{"formula": "Fe3Co2Ni intermetallic", "sg": "P3m1", "case": "(11-20) slab, 6.1 Å film", "xc": "HISS", "remark": "not the ground state", "largest spin moment on one atom [μB]": 3.328}